| Formula | Space group | System | Method | Remark | Result |
|---|---|---|---|---|---|
| (0 1 1)-oriented SrAl$_2$Te$_2$Se$_2$ surface | Cccm | TeSe-terminated, with SrAl$_2$ beneath | r2SCAN+rVV10 | - | specific surface energy 0.30 J/m² |
| layered perovskite La$_2$Ti$_2$O$_7$ | P2$_1$ | substitutional F on the O site (F$_{O}$), crystallographic site 2a located at 0.4, 0.76, 0.06 | r2SCAN with HSE06 band edges | further charges may be stable | (+1/0) level relative to the valence band maximum 3.99 eV; (+1/0) level's depth below the conduction band minimum 0.49 eV |
| SnF4 | I41/amd | (101) surface, ending in F over F and 2 F, from the bulk band edges | hybrid DFT (HSE06) | - | CBM depth below vacuum 6.42 eV |
| hafnium zirconium oxide HfZrO$_4$ | Pc | La-Mg pair (La$_{Zr}$–Mg$_{Hf}$), long-range-ordered alloy | DFT (r2SCAN) | the host may rearrange around La_Zr–Mg_Hf(+2); the host may rearrange around La_Zr(+1); the host may rearrange around Mg_Hf(+1); a lower state of Mg_Hf(+1) may be missing | pair binding energy ((La$_{Zr}$–Mg$_{Hf}$)$^{+2}$ formed from La$_{Zr}^{+1}$ + Mg$_{Hf}^{+1}$, positive means attraction) 1.03 eV |
| Ni2TiSn | Fm-3m | (110) surface, ending in Ni2TiSn over Ni2TiSn | DFT (r2SCAN) | - | E$_{vac}$ − E$_F$ 4.43 eV |
| LiSi2N3 | Cmc21 | N vacancy, site 4a at 0 0.23 0.57 | r2SCAN with HSE06 band edges | further charges may be stable | (+3/+1) level relative to the valence band maximum 0.30 eV; (+3/+1) level's depth below the conduction band minimum 6.21 eV; (+1/0) level relative to the valence band maximum 3.92 eV; (+1/0) level's depth below the conduction band minimum 2.59 eV; (0/-1) level relative to the valence band maximum 4.49 eV; (0/-1) level's depth below the conduction band minimum 2.02 eV |
| bixbyite In$_2$O$_3$ | - | C-Zr pair (C$_{O}$–Zr$_{In}$) | hybrid DFT (HSE06) | C_O–Zr_In(+7) may not be converged; C_O(+6) may not be converged | pair binding energy ((C$_{O}$–Zr$_{In}$)$^{+7}$ formed from C$_{O}^{+6}$ + Zr$_{In}^{+1}$, positive means attraction) -2.27 eV |
| (Y$_{0.25}$Lu$_{0.75}$)$_2$O$_3$ | Ia$\bar{3}$ | random solid solution | DFT (r2SCAN) | - | cell volume per atom 14.2 Å³/atom |